With HSE, we obtain for ZrRh3Ge2 (P63/mmc) (remark: doubtful: it includes the strain energy of another functional's geometry) an E_form of -1.00 eV atom⁻¹.
With HSE, we obtain for ZrNi5Al4(110) (P4/mmm) (4.1 Å thick) (remark: doubtful: it includes the strain energy of another functional's geometry) a surface energy per unit area of 1.64 J/m^2.
Calculations on Pt5Zn4Ga(101) (P4/mmm) (8.4 Å thick) with GGA-PBEsol (remark: doubtful: the cells may differ in a second way, such as a distortion that only some of them made, so their differences needn't come from the stated change) yield a surface energy per unit area of 1.78 J/m^2.
Calculations on TiNi2Al (P63/mmc) with mBEEF yield a N(E) within ~0.4 eV of E_F of 0.654 states/eV per atom.
Calculations on MgIn2Se4(101) (I-42m) (5.2 Å thick) with r²SCAN+SOC yield a conduction band minimum below the vacuum level of 4.69 eV.
With r²SCAN, we obtain for YCuSb2(100) (P4/nmm) (4.3 Å thick) a N(E) within ~0.2 eV of E_F of 0.137 states/eV per atom.
With GGA-PBEsol, we obtain for VHfNbC3(11-20) (P3m1) (6.2 Å thick) a N(E) within ~0.2 eV of E_F of 0.396 states/eV per atom.
With HSE, we obtain for In2Ga5P2As5 (Imm2) a calculated largest E_g near the Fermi energy of 1.196 eV and a calculated highest occupied to lowest unoccupied eigenvalue gap of 1.196 eV.
With r²SCAN, we obtain for neutral Hf on the Ni site (HfNi) (14-fold site) in HfNi3Ge2 (P63/mmc) (periodic cell with 36 atoms) a N(E) within ~0.4 eV of E_F of 0.557 states/eV per atom.
Calculations on a neutral Ni vacancy in Co3NiP4 (Pm) (32-atom cell) with HSE yield a N(E) within ~0.4 eV of E_F of 0.314 states/eV per atom.
With HSE, we obtain for Hg2SeTe(100) (Pmn21) (4.5 Å thick) a conduction band minimum below the vacuum level of 3.72 eV.
Calculations on Y2RhGa3(10-10) (P63/mmc) (4.7 Å thick) with HSE (remark: doubtful: it includes the strain energy of another functional's geometry) yield a surface energy per unit area of 1.19 J/m^2.
Calculations on the (11-20) surface of Sn3P4 (R-3m) (10.2 Å film) with r²SCAN yield a N(E) within ~0.2 eV of E_F of 0.235 states/eV per atom.
Calculations on Pb replacing Na (PbNa) in Fr2NaAlCl6 (Fm-3m) (1 out of 4) with HISS yield a calculated largest E_g near the Fermi energy of 5.440 eV, a calculated highest occupied to lowest unoccupied eigenvalue gap of 0.000 eV, a total magnetization of the cell of 1 Bohr magnetons and a max. atomic spin moment m_s of 0.329 Bohr magnetons.
Calculations on a neutral N-site vacancy (VN) (site 2 of 2) in ScTi5N6 (C2/m) (periodic cell with 36 atoms) with r²SCAN yield a mean outward NN displacement Δr around the defect of 0.093 Å and a largest atomic shift in the host crystal of 0.122 Å.
With r²SCAN+rVV10, we obtain for Ni5In3Sn2(010) (Cmcm) (12.7 Å thick) a work function Φ of 4.65 eV.
With vdW-DF3-opt2, we obtain for Rh replacing Cd (RhCd) in stannite Cu2CdGeTe4 (1 out of 4) a substitution energy E_sub of 1.01 eV.
Calculations on Ge13Si (R3) with GAM yield a calculated largest E_g near the Fermi energy of 0.525 eV and a calculated highest occupied to lowest unoccupied eigenvalue gap of 0.525 eV.
Calculations on Ba6Cu3Al2Ga19 (C2) (intermediate pair configuration) with r²SCAN yield a shortest Al–Al distance of 4.384 Å.
Calculations on Mg3La3PdIn2(10-10) (P-62m) (6.6 Å thick) with r²SCAN yield a work function Φ of 2.69 eV.
With HSE, we obtain for P replacing N (PN) in RuCd2C6N6 (P-31m) (1 out of 18) a substitution energy E_sub of 2.68 eV.
Calculations on Zr4AlAs (P4/mcc) with AM05 yield a N(E) within ~0.4 eV of E_F of 0.682 states/eV per atom.
Calculations on Bi replacing Ca (BiCa) in infinite-layer CaCuO2 (1 out of 8) with PET-OMAD-S (machine-learned potential) yield a substitution energy E_sub of 3.95 eV.
Calculations on a neutral Hf-site vacancy (VHf) in Hf2Cr3Mn (R-3m) (24-atom host supercell, chemical potentials taken from the elemental phases) with r²SCAN yield an energy of formation of 5.20 eV.
With PET-OMat-S (machine-learned potential), we obtain for Zr6GeBi2 (P-62m) a lowest zone-centre optic mode frequency (negative when imaginary) of 73.22 cm-1.
With GGA-PBEsol, we obtain for the (11-20) surface of K2AgCoH6 (P-3m1) (11.2 Å film) an E_vac − E_VBM of 3.44 eV.
Calculations on Pb3Zn2S2Te3 (Cm) with r²SCAN yield a hole effective mass m_h* harmonically averaged over directions of 0.588 m₀.
With vdW-DF-cx, we obtain for Ni2Au3CuSn6(11-20) (P-31m) (7.2 Å thick) a work function Φ of 4.26 eV.
Calculations on Pt5Ni4(110) (I4/mmm) (17.0 Å thick) with PET-OMat-S (machine-learned potential) yield a surface energy per unit area of 1.97 J/m^2.
Calculations on MoIr4Cu3Al4 (C2) with PET-OMat-S (machine-learned potential) yield a V/N of 14.0 Å³/atom.
With SCAN+rVV10, we obtain for Hf2MoPtSi2 (Pmc21) a calculated band gap of 0.00 eV.
With GGA-PBEsol, we obtain for Mg3Al13 (Amm2) (remark: doubtful: the k-mesh, or the interpolation on it, may be too coarse) a N(E) within ~0.4 eV of E_F of 0.339 states/eV per atom.